Simulation summary

Ca3Pd2 (space group R-3), T/K = 600 by r2SCAN meta-GGA => median mean free path of heat carriers 13 nm, v_median of heat-carrying phonons 2.0 km/s, median τ of heat-carrying phonons 6.4 ps
BiRhS (space group P213), at 300 K by r2SCAN meta-GGA => median mean free path of heat carriers 380 nm, v_median of heat-carrying phonons 2.3 km/s, median τ of heat-carrying phonons 150 ps
Cs2NaMnF6 (space group I4/mmm), at 300 K by r²SCAN+U => median mean free path of heat carriers 18 nm, v_median of heat-carrying phonons 2.2 km/s, median τ of heat-carrying phonons 7.7 ps
rhombohedral CoLa2MnO6, T/K = 600 by r²SCAN+U => median mean free path of heat carriers 1.0 nm, v_median of heat-carrying phonons 2.3 km/s, median τ of heat-carrying phonons 0.56 ps
α-MnNaO2, T/K = 300 by r²SCAN+U => median mean free path of heat carriers 18 nm, v_median of heat-carrying phonons 3.9 km/s, median τ of heat-carrying phonons 4.4 ps
AlO6ScZn3 (space group R3m), T/K = 600 by r2SCAN meta-GGA => median mean free path of heat carriers 25 nm, v_median of heat-carrying phonons 3.2 km/s, median τ of heat-carrying phonons 8.2 ps
chalcopyrite MgSb2Sn, T/K = 300 by r²SCAN+rVV10 => median mean free path of heat carriers 340 nm, v_median of heat-carrying phonons 1.8 km/s, median τ of heat-carrying phonons 150 ps
AlGaO3 (space group R32), T/K = 300 by r2SCAN meta-GGA => median mean free path of heat carriers 64 nm, v_median of heat-carrying phonons 4.7 km/s, median τ of heat-carrying phonons 13 ps
I12La6NaOs (space group R-3), T/K = 300 by r²SCAN+rVV10 => median mean free path of heat carriers 30 nm, v_median of heat-carrying phonons 1.3 km/s, median τ of heat-carrying phonons 20 ps
MgGa2Te4 (space group I-42m), at 300 K by r²SCAN+rVV10 => median mean free path of heat carriers 59 nm, v_median of heat-carrying phonons 1.7 km/s, median τ of heat-carrying phonons 33 ps
CrO6ScTe (space group P-31c), T/K = 600 by r²SCAN+U => median mean free path of heat carriers 24 nm, v_median of heat-carrying phonons 3.7 km/s, median τ of heat-carrying phonons 5.6 ps
MoO6ScZr (space group P4_2nm), T/K = 600 by r²SCAN+U => median mean free path of heat carriers 4.5 nm, v_median of heat-carrying phonons 3.7 km/s, median τ of heat-carrying phonons 1.3 ps